crystal & space group & case & method & remark & result \\
\hline
VMo$_{8}$ & I4/mmm & - & r2SCAN+SOC & - & N(E) within ~0.2 eV of E$_{F}$ 0.513 states/eV per atom \\
TiCoSn & P6$_{3}$/mmc & - & DFT-LDA & - & N(E) within ~0.2 eV of E$_{F}$ 0.876 states/eV per atom \\
Cr4GeC2As & P-6m2 & (11-20) surface, 5.9 Å film & HSE06 hybrid DFT & - & N(E) within ~0.2 eV of E$_{F}$ 0.230 states/eV per atom; spin polarization near the Fermi level 15.51 %; largest on-site spin moment 2.648 Bohr magnetons \\
BaCuAlSi$_{2}$(1 0 0) surface & I$\bar{4}$m2 & film thickness 6.5 Å & vdW-DF3-opt1 & doubtful: the average over energy may be far from the value at the Fermi level itself, and can even change the other way & N(E) within ~0.2 eV of E$_{F}$ 0.420 states/eV per atom \\
CaMnIrGe2 & I-4m2 & (100) surface, 8.0 Å film & r2SCAN+rVV10 & - & N(E) within ~0.2 eV of E$_{F}$ 0.460 states/eV per atom; spin polarization near the Fermi level 12.95 %; largest on-site spin moment 3.721 Bohr magnetons \\
PtCu2 & I41/amd & (001) surface, 16.7 Å film & HSE12s & - & N(E) within ~0.2 eV of E$_{F}$ 0.252 states/eV per atom \\
VMo$_{4}$(0 0 1) surface & C2/m & film thickness 8.0 Å & rMGGAC & - & N(E) within ~0.2 eV of E$_{F}$ 0.739 states/eV per atom \\
Sr$_{2}$CaIr(0 1 0) surface & Pnma & film thickness 9.7 Å & vdW-DF3-opt1 & - & N(E) within ~0.2 eV of E$_{F}$ 0.383 states/eV per atom \\
Hf$_{3}$Si(1 0 0) surface & I$\bar{4}$ & film thickness 10.8 Å & DFT (PBEsol) & - & N(E) within ~0.2 eV of E$_{F}$ 0.904 states/eV per atom \\
Ba$_{2}$AuCu & Fm$\bar{3}$m & - & DFT (PBEsol) & - & N(E) within ~0.2 eV of E$_{F}$ 0.902 states/eV per atom; mean Fermi velocity ⟨v$_{F}$⟩ 4.981 10⁵ m/s; Voigt–Reuss–Hill shear modulus 15.36 GPa; VRH-averaged elastic modulus E 40.14 GPa; c$_{11}$ 55.17 GPa; c$_{12}$ 24.35 GPa \\
PdCd & P4/mmm & (110) surface, 10.6 Å film & mBEEF & - & N(E) within ~0.2 eV of E$_{F}$ 0.317 states/eV per atom \\
YAuSi(11$\bar{2}$0) surface & P6$_{3}$mc & film thickness 8.5 Å & DFT (PBEsol) & doubtful & N(E) within ~0.2 eV of E$_{F}$ 0.368 states/eV per atom \\
ScAuCuGa(1 1 0) surface & F$\bar{4}$3m & film thickness 8.9 Å & EV93 & - & N(E) within ~0.2 eV of E$_{F}$ 0.458 states/eV per atom \\
TiV$_{3}$(1 0 0) surface & P4/nmm & film thickness 7.5 Å & r2SCAN+rVV10 & - & N(E) within ~0.2 eV of E$_{F}$ 1.157 states/eV per atom \\
Zr3SnN & Cmcm & - & DFT-LDA & - & N(E) within ~0.2 eV of E$_{F}$ 0.460 states/eV per atom \\
Nb2Cu & I4/mcm & (101) surface, 7.6 Å film & DFT (PBEsol) & - & N(E) within ~0.2 eV of E$_{F}$ 1.264 states/eV per atom \\